Calculated properties

crystal	symmetry	method	result
Rb₂CdThO₄	P2/m	r²SCAN	calculated band gap 2.75 eV
lithium superoxide (LiO₂)	P2₁/c	r²SCAN	shear modulus 17.4 GPa; Young's modulus 44.9 GPa; Poisson ratio 0.29; density 2.07 g/cm³; hydrostatic bulk modulus 28.2 GPa; universal anisotropy index 7.0